Calculated properties

Y2AuSe (space group R-3m), temperature: 300 / r2SCAN (remark: without scattering by electrons; metallic, and in good metals electrons carry most of the heat; the lattice part leaves out scattering by electrons, so may be too high) / largest principal value of the r2SCAN BTE lattice thermal conductivity tensor at 300 K: 4.21 W/mK / average LTC at 300 K excluding isotope scattering, from r2SCAN Boltzmann transport calculations: 3.75 W/mK / κ_ph,a (300 K, r2SCAN BTE): 3.49 W/mK / phonon thermal conductivity along b at 300 K from r²SCAN Boltzmann transport calculations: 3.49 W/mK / c-axis κ_lat at 300 K from first-principles Boltzmann transport (r²SCAN): 4.21 W/mK
zircon-type ScAsO4 / r2SCAN / largest principal value of the r2SCAN BTE lattice thermal conductivity tensor at 300 K: 11.77 W/mK
ZrSnSe4 (space group No. 164), temperature: 300 / r2SCAN+rVV10 / largest principal value of the r2SCAN BTE lattice thermal conductivity tensor at 300 K: 9.95 W/mK / average LTC at 300 K excluding isotope scattering, from r2SCAN Boltzmann transport calculations: 7.20 W/mK / relative weight of four-phonon processes in the scattering of heat-conducting phonons at 300 K (r2SCAN Boltzmann transport): 5.7 % / phonon mean free path at which the normalized cumulative κ_L reaches 0.5 (BTE with r2SCAN, T = 300 K): 40.6 nm / κ_ph,a (300 K, r2SCAN BTE): 9.95 W/mK / phonon thermal conductivity along b at 300 K from r²SCAN Boltzmann transport calculations: 9.95 W/mK
Al2TeSe2 (space group I41md) / r2SCAN+rVV10 / largest principal value of the r2SCAN BTE lattice thermal conductivity tensor at 300 K: 3.83 W/mK